DFT-PBEsol gives rubidium lead iodide (RbPb<sub>2</sub>I<sub>5</sub>) in I4/mcm, tetragonal (at p = 2 GPa) a volume change of -9.181 %.